- monoclinic AsP2SeY4 [P2/m]: r²SCAN (remark: without LO-TO splitting) top zone-centre optical mode 307 cm^-1
- cubic intermetallic TiCrNiAl [F-43m], under uniaxial strain of +1.2% in the [001] direction: AM05 net magnetization 0.27 Bohr magnetons per atom